Simulation summary

r2SCAN meta-GGA run on LaRhS3 (space group Pnma) finished: ΔE_f = -1.6 eV per atom
r2SCAN meta-GGA run on Pd2Ag9Au (space group P-1) finished: ΔE_f = -0.1 eV per atom
r2SCAN meta-GGA run on CoNi2Pt4Cu (space group P4mm) finished: ΔE_f = -0.1 eV per atom
r²SCAN+U run on Cs2AgCo3F12 (space group C2/m) finished: ΔE_f = -2.3 eV per atom
r2SCAN meta-GGA run on LaPt3In2 (space group Pnma) finished: ΔE_f = -0.9 eV per atom
r²SCAN+rVV10 run on Na2Cu2PuTe4 (space group C2/m) finished: ΔE_f = -0.8 eV per atom
r²SCAN+rVV10 run on BaAu2BiSb (space group P21/m) finished: ΔE_f = -0.6 eV per atom
r2SCAN meta-GGA run on CaPd3Si2 (space group P6/mmm) finished: ΔE_f = -0.8 eV per atom
r²SCAN+rVV10 run on K2CaSnS4 (space group I-42m) finished: ΔE_f = -1.4 eV per atom
r²SCAN+U run on MoSb4O12 (space group I4/mmm) finished: ΔE_f = -1.6 eV per atom
r²SCAN+rVV10 run on K6TeBr4 (space group Cmcm) finished: ΔE_f = -1.7 eV per atom
r2SCAN meta-GGA run on KBaSiO3(OH) (space group P21) finished: ΔE_f = -2.6 eV per atom
r2SCAN meta-GGA run on Mg2AgGa3 (space group Pmm2) finished: ΔE_f = -0.1 eV per atom
r2SCAN meta-GGA run on Ca4Rh3C5 (space group C2/m) finished: ΔE_f = -0.3 eV per atom
r²SCAN+U+rVV10 run on Ni2(SeO3)(SeO4) (space group Cm) finished: ΔE_f = -0.9 eV per atom
r²SCAN+rVV10 run on Cs2LiTiSb2 (space group Ibam) finished: ΔE_f = -0.7 eV per atom